Calculated properties

crystal & symmetry & system & experimental value & method & remark & magnetic moment per atom [Bohr magnetons per atom] \\
\hline
NbV₂MoO₆ & R3 & - & - & PBEsol & doubtful & 0.28 \\
tetragonal iron(II) telluride & - & free-standing 2D crystal, 2 layers & - & PBE+D3(BJ) & - & 1.02 \\
nickel & Fm3̄m & - & saturation moment per atom = 0.605 μB (0 K, absolute saturation) & LDA & - & 0.64 \\
(110)-oriented Fe₂CoNi surface & P4/mmm & 8.1 Å film & - & BLYP & - & 1.98 \\